Computed values

With PBE, we obtain for a two-dimensional structure of Hf2O5SSn (remark: doubtful: it includes the strain energy of another functional's geometry) a mixing enthalpy ΔH_mix with respect to Hf2SnS6 and Hf2SnO6 in the same 2D structure of 42.45 meV per atom.